With MACE-MPA-0 (machine-learned potential), we obtain for MgSiO$_{3}$ (C2/m) an incompressibility of 170 GPa. Experimentally, MgSiO3 (akimotoite) has a bulk modulus of 212 GPa (adiabatic).